Computed values

| crystal | symmetry | case | method | remark | result |
|---|---|---|---|---|---|
| tetragonal Sc3PdNi2 intermetallic | No. 123 | (110) surface, 6.7 Å film | r²SCAN | - | work function 3.6 eV |
| zinc(II) oxide | - | Mo(Zn) defect, 1 in 18 | N12 | doubtful: it includes the strain energy of another functional's geometry | substitution energy 3.7 eV |